Calculated properties

Crystal; Symmetry; System; Theory; Remark; net moment change per monovacancy (ΔM_vac) [μ_B]
ScAsO3; Pnma, No. 62; V_O^{0} defect; r²SCAN; -; 0.00
AgBiGeTe3; Imm2; neutral Ag vacancy; r2SCAN+rVV10; -; 0.00
CaAgZn; C2/m; neutral Zn vacancy; r2SCAN+rVV10; -; 0.00
TiPbO4; I41md, No. 109; V_Ti^{0} defect; r2SCAN+rVV10; -; 2
Mg2Ge3O8; P4332; neutral O vacancy; r²SCAN; -; 0.00
Mn2Sb2O7; Fd-3m; neutral O vacancy; r²SCAN; -; 0.02
HfUN2; R-3m, No. 166; V_N^{0} defect; r²SCAN; -; 0.58
hexagonal InGaO3; P63/mmc; neutral Ga vacancy; r²SCAN; -; 1
Na4Ge2Te5; P-1, No. 2; V_Te^{0} defect; r2SCAN+rVV10; -; 0.00
Zr3Sc2N4; P-3m1, No. 164; V_N^{0} defect; r²SCAN; -; -3.09
R-Nb2O5; -; V_Nb^{0} defect; r²SCAN; -; 1
Ir3Ru5; Pmm2, No. 25; V_Ir^{0} defect; r²SCAN; -; 0.00
ZnGaAlSe4; I-4; neutral Al vacancy; r²SCAN; -; 1
ordered Cd0.75Zn0.25Se; P-43m, No. 215; V_Se^{0} defect; r2SCAN+rVV10; -; 0.00
BeZn2Se3; I-4m2, No. 119; V_Se^{0} defect; r2SCAN+rVV10; -; 0.00
β-Ca2SiO4; P21/c; neutral O vacancy; r²SCAN; -; 0.00
NbNdCa2O6; Pc, No. 7; V_O^{0} defect; HSE06; 4f moments left out; 0.00
SnCu2Rb2Te4; Ibam, No. 72; V_Cu^{0} defect; r2SCAN+rVV10; -; 0.00
alpha-MoMnO4; -; V_Mo^{0} defect; r²SCAN; -; 2
Bi2AuLa; P4/nmm, No. 129; V_Bi^{0} defect; r2SCAN+rVV10; -; 0.00
cubic SrRuO3; Pm-3m; neutral O vacancy; r²SCAN; -; 0.83
ordered Mg0.75Zn0.25Te; I-42m, No. 121; V_Te^{0} defect; r2SCAN+rVV10; -; 0.00
Ga3Ba3N5; C2/c, No. 15; V_Ga^{0} defect; r²SCAN; -; 1
VMg2N3; Cmc21, No. 36; Vac_V^{0} defect; r²SCAN; -; 1
V6Sr8O19; C2/m, No. 12; Vac_O^{0} defect; r²SCAN; -; -2
V3Ti2C4; C2/m, No. 12; Vac_C^{0} defect; r²SCAN; -; 0.67
osarsite (OsAsS); P21/c; neutral As vacancy; r²SCAN; -; 0.98
Ru2Lu2O7; Fd-3m, No. 227; V_O^{0} defect; r2SCAN+U; -; 0.00
NaCl-type MgSe; -; V_Se^{0} defect; HSE06; -; 0.00
Pt2BaS3; P41212, No. 92; V_S^{0} defect; HSE06; -; 0.00
CsSbSe2; P-1; neutral Se vacancy; r2SCAN+rVV10; -; 0.00
hexagonal InGdO3; -; V_Gd^{0} defect; r²SCAN; -; 6